triclinic ZnAs2F12 (space group #2), isolated sheet, 1L
functional: SCAN+rVV10
calculated band gap: 5.18 eV

GdTe2 (space group P4/nmm), (100) surface, 8.8 Å film
functional: HISS
ionization potential: 5.46 eV

cubic InTe (indium monotelluride) (space group #225), point defect I_Te, substituted fraction x = 1/16
functional: PBEsol
remark: doubtful
energy of substitution: 0.01 eV

Pd3Au12In (space group P4/mmm), neutral Pd vacancy (site 1 of 2), 32-atom cell
functional: r2SCAN
average DOS within approximately ±0.4 eV of the Fermi level: 0.293 states/eV per atom

TaNb2MoS8 (space group Pmm2), neutral S vacancy (site 1 of 4), 24-atom cell, from the pure elements
functional: PET-MAD-S 1.6 (machine-learned potential)
remark: doubtful: it includes the strain energy of another functional's geometry
E_form: 3.31 eV

zinc-blende gallium(III) nitride (space group #216), point defect W_Ga, substituted fraction x = 1/16
functional: r2SCANh
remark: doubtful: the moment doesn't fit the electron count, so bands are partly filled on this k-mesh
calculated largest energy gap near the Fermi level: 2.065 eV
calculated E_LUMO − E_HOMO: 0.000 eV
cell spin magnetic moment: 2 Bohr magnetons
largest on-site spin moment: 1.029 Bohr magnetons
experiment: undoped GaN (cubic, F-43m): band gap 3.3 eV

orthorhombic In4TeS3 (space group #42)
functional: HISS
orientationally averaged effective hole mass (harmonic average): 0.406 m0

tetragonal Zn2SiO4 (zinc silicate) (space group #122), point defect Br_O, substituted fraction x = 1/16
functional: r2SCAN+D4
energy of substitution: 5.49 eV

orthorhombic La2Pt4InSi3 (space group #21), point defect Ge_Si (4-fold site), substituted fraction x = 1/9
functional: PBEsol
energy of substitution: 0.02 eV

epsilon-Cu3Sn (space group #59)
functional: HSEsol
average DOS within approximately ±0.2 eV of the Fermi level: 0.216 states/eV per atom

Ag2Ga2Se3Te (space group C2), Ge substituting for Ga, 1 in 8
functional: HSE06
calculated largest energy gap near the Fermi level: 0.705 eV
calculated E_LUMO − E_HOMO: 0.000 eV

tetragonal Rh4NiZnIn2 (space group #123), point defect Au_Zn, substituted fraction x = 1/4
functional: BEEF-vdW
remark: doubtful: it includes the strain energy of another functional's geometry
energy of substitution: 1.20 eV

Ta5Pd (space group P4/mmm)
functional: PBEsol
average DOS within approximately ±0.2 eV of the Fermi level: 0.965 states/eV per atom
GH: 60.11 GPa
VRH-averaged elastic modulus E: 164.9 GPa
elastic stiffness c11: 276.6 GPa
elastic stiffness c12: 206.3 GPa
elastic stiffness c13: 170.5 GPa

lonsdaleite germanium, point defect Mn_Ge, substituted fraction x = 1/48
functional: PBEsol
unit-cell parameter a: 3.982 Å
lattice constant c: 6.616 Å
average bond length at the dopant site (4 nearest neighbors): 2.389 Å
relative change in mean atomic volume: -0.739 %

trigonal BaCaZn2Ga2 (space group #164), point defect Va_Ba^0, 24-atom supercell, elemental reference states
functional: r2SCAN
E_form: 2.95 eV

orthorhombic cadmium orthostannate, point defect P_Sn, substituted fraction x = 1/4
functional: HSE06
calculated largest energy gap near the Fermi level: 1.606 eV
calculated E_LUMO − E_HOMO: 0.000 eV